* HfZr5Rh4Cu2 [No. 107]: GGA-PBEsol bulk elastic modulus 164 GPa
* Ag2ZnSiS2TeSe [No. 8]: MACE-MPA-0 (machine-learned potential) bulk elastic modulus 46 GPa
* BaRhPO6 [P312]: GGA-PBEsol bulk elastic modulus 119 GPa
* BaLa2Ag [P4mm]: HSE bulk elastic modulus 22 GPa
* ordered GaAs0.2Sb0.8 [No. 160]: GGA-PBEsol bulk elastic modulus 54 GPa
* Na2Al2SeS3 [No. 1]: PET-OMat-S (machine-learned potential) bulk elastic modulus 15 GPa
* Ti5NbRh2 [P-4m2]: PET-OMAD-S (machine-learned potential) bulk elastic modulus 148 GPa
* Sr6ZrO8 [No. 225]: rigid-ion Morse (force field) bulk elastic modulus 71 GPa
* Cd2VO4 [C2/m]: GGA-PBEsol bulk elastic modulus 126 GPa
* MgZn2Se3 [P-4m2]: PET-OMAD-S (machine-learned potential) bulk elastic modulus 56 GPa
* InAl5N6 [P31m]: PET-OMAD-S (machine-learned potential) bulk elastic modulus 186 GPa
* Sc3SnO [No. 221]: MACE-MPA-0 (machine-learned potential) bulk elastic modulus 101 GPa